Simulation summary

Task: estimate the LAK on r²SCAN geometries result for an O atom (bonded to 1 In, 1 Ga and 2 Zn at 1.86 to 2.22 Å) in a-InGaZnO4 obtained at a quenching rate of 3 K ps⁻¹ (defect-free, quenched sample 5) (remark: such values missed their lab check; a learned potential made the glass).
Answer: ¹⁷O NMR quadrupolar coupling parameter C_Q 1.80 MHz

Q: What does transition-state theory on rev-vdW-DF2//r²SCAN+rVV10 give for the reaction aniline → NHPh* + H* (by N-H scission, with further changes of bonds) on bare C54 TiSi2(001) surface (1.57 nm² cell, gas at 10 Pa) (remark: this method missed its lab check on sticking probabilities; other bonds change too; the slab has a lower form)?
A: The log10 of the reverse rate constant in s⁻¹ at 250 °C is 4.0 and the log10 of the fraction of impinging molecules that react at 250 °C is -0.1.

Q: What does rev-vdW-DF2 give for NiO(Me-amd) adsorbed on the Ni(111) surface (Me-amd: N,N'-dimethylacetamidinate)?
A: The d(C–C) in the adsorbate is 1.52 Å and the Ni–O bond distance in the adsorbate is 1.85 Å.

Q: What does optB88-vdW//r²SCAN+rVV10 give for Mo(CO)6 adsorbed on a full inhibitor layer of 1-octanethiol (bound by OctSH + OH* → C8H17S* + H2O; 4.5 per nm²), less one molecule per cell, on amorphous Al2O3 with 7.2 OH per 100 Å² of surface (1.11 nm² cell) (remark: not checked against measurements; one patch of a glass that a learned potential made; the slab has a lower form)?
A: The molecular E_ads, negative for exothermic adsorption is -0.61 eV.

Q: What does RPBE give for a 6-atom Ir cluster on Co(0001) (lowest form found, unreacted with the surface) (remark: the same calculation in r2SCAN+rVV10 missed its lab check; a larger cell may hold a lower, longer shape)?
A: The cluster binding energy per atom vs. separated adatoms on the surface (positive = bound) is 0.69 eV, the excess energy per atom relative to the bulk metal is 0.86 eV, the Eb = (E_slab + n E_atom − E_cluster/slab)/n is 5.67 eV and the dissociation energy into adsorbed 3-atom and 3-atom clusters is 2.07 eV.

Q: What does HSE06 ΔSCF on r²SCAN+rVV10 geometries give for an O atom (in CH4O2S, which has no bond to the surface; bonded to H and S; donating an H bond to O) of reacted MeSO3H (split into CH4O2S (with no bond to the surface) and O (on Si)) on Si(100)-2×1 surface saturated with H–Si–Si–OH dimers, all oriented the same way within a row (coverage 0.85 per nm²) (remark: not checked against measurements; other products may be lower)?
A: The core-level O 1s binding-energy shift (relative to O bonded to H and S in gaseous MeSO3H) is -3.19 eV.

Task: estimate the DFT (r2SCAN) result for wurtzite AlN co-doped with Sr (8.33% of cation sites) and Si (8.33% of cation sites) (stress-free, one quasi-random Al40Sr4Si4N48 cell, single domain) (remark: not checked against measurements).
Answer: e33 1.21 C/m², e31 -0.42 C/m², e15 -0.38 C/m² and effective e31 of a clamped film -0.81 C/m²

Task: estimate the hybrid DFT (HSE06) result for H on O's site in ferroelectric LiNbO3 (R3c).
Answer: distance between H and its nearest neighbor O in the +3 charge state 0.98 Å, off-centre displacement of the H atom at charge +3 2.94 Å, distance between H and its nearest neighbor Nb in the +1 charge state 2.02 Å, off-centre displacement of the H atom at charge +1 0.08 Å, distance between H and its nearest neighbor Nb in the 0 charge state 1.98 Å and off-centre displacement of the H atom at charge 0 0.08 Å